CaSbO$_2$Cl (space group P2$_1$/m, #11) | G0W0+BSE | lowest direct exciton binding energy 0.804 eV | excitation energy of the lowest-lying bright excitonic state 5.259 eV | BSE refractive index at 589 nm 2.029
Mg2TiO4 (space group P-3m1), +4.5% shear strain between [1-100] and [0001] | HSE06+BSE | lowest direct exciton binding energy 1.926 eV | excitation energy of the lowest-lying bright excitonic state 4.461 eV | BSE refractive index at 589 nm 1.919; vs measured: unstrained Mg2TiO4 (cubic, Fd-3m): refractive index = 1.959 (at 589 nm)
Na$_2$LiInBr$_2$Cl$_4$ (space group P1, #1) | HSE06+BSE | lowest direct exciton binding energy 1.725 eV | excitation energy of the lowest-lying bright excitonic state 3.207 eV | BSE refractive index at 589 nm 1.867
LuAlNb2O8 (space group Cm) | HSE06+BSE (remark: doubtful) | lowest direct exciton binding energy 0.732 eV | excitation energy of the lowest-lying bright excitonic state 4.401 eV | BSE refractive index at 589 nm 2.111
SrZrP2O8 (space group C2/m) | HSE06+BSE | lowest direct exciton binding energy 1.198 eV | excitation energy of the lowest-lying bright excitonic state 4.861 eV | BSE refractive index at 589 nm 1.814
PSF$_3$ (space group Pmn2$_1$, #31) | HSE06+BSE | lowest direct exciton binding energy 2.530 eV | excitation energy of the lowest-lying bright excitonic state 3.776 eV | BSE refractive index at 589 nm 1.593
BaMoO$_4$ (space group P2$_1$/m, #11) | HSE06+BSE | lowest direct exciton binding energy 2.278 eV | excitation energy of the lowest-lying bright excitonic state 4.338 eV | BSE refractive index at 589 nm 1.950
Ca2LaNbO6 (space group C2/m) | HSE06+BSE (remark: doubtful) | lowest direct exciton binding energy 0.762 eV | BSE refractive index at 589 nm 2.201
Na7SbO6 (space group R3) | G0W0+BSE | lowest direct exciton binding energy 0.886 eV | BSE refractive index at 589 nm 1.792
K$_2$PCl$_5$ (space group I4mm, #107) | HSE06+BSE | lowest direct exciton binding energy 1.235 eV | excitation energy of the lowest-lying bright excitonic state 3.115 eV | BSE refractive index at 589 nm 2.041
Sr$_2$P$_2$O$_7$ (space group C2/m, #12), +2.25% shear deformation between [001] and [010] | HSE06+BSE | lowest direct exciton binding energy 0.964 eV | excitation energy of the lowest-lying bright excitonic state 6.027 eV | BSE refractive index at 589 nm 1.701
ZnCN$_2$ (space group I$\bar{4}$m2, #119) | HSE06+BSE | lowest direct exciton binding energy 0.659 eV | excitation energy of the lowest-lying bright excitonic state 4.322 eV | BSE refractive index at 589 nm 1.961